{"formula": "Ga2Al4AsP5", "sg": "#1", "xc": "PET-MAD-S 1.6+D3(BJ) (machine-learned potential)", "longitudinal wave speed cL in a polycrystal [km/s]": 6.698, "transverse sound velocity vt of the polycrystalline aggregate [km/s]": 3.836, "θD from the mean sound velocity [K]": 463.1}
{"formula": "Ni2CuPt6WMo2", "sg": "#65", "xc": "r²SCAN", "average DOS within approximately ±0.4 eV of the Fermi level [states/eV per atom]": 0.951, "ΔH_mix relative to Mo2WPt6Cu3 (Cmmm) and Mo2WPt6Ni3 (Cmmm) [meV per atom]": 6.700}
{"formula": "ZnNaKSe2", "sg": "#15", "case": "(001) facet, 10.8 Å thick film", "xc": "r²SCAN", "calculated direct gap Eg,dir [eV]": 2.487}
{"formula": "Hg5S3Se2", "sg": "#5", "case": "(100) facet, 4.7 Å thick film", "xc": "HISS+SOC", "calculated direct gap Eg,dir [eV]": 3.331}
{"formula": "Zr2TaC2N", "sg": "P3m1", "case": "(11-20) surface, 9.7 Å film", "xc": "MS-PBEl", "average DOS within approximately ±0.2 eV of the Fermi level [states/eV per atom]": 0.346}
{"formula": "SnZn2SiO6", "sg": "#5", "xc": "r²SCAN", "length of lattice vector a [Å]": 10.11, "cell length b [Å]": 9.725, "c-axis length [Å]": 5.563}
{"formula": "hexagonal GaInO3", "case": "As incorporated on the Ga sublattice, site fraction 1/6", "xc": "r²SCAN", "substitution energy E_sub [eV]": 3.9}
{"formula": "RbCl3", "sg": "P-1", "xc": "GGA-PBEsol", "V/N [A^3/atom]": 38}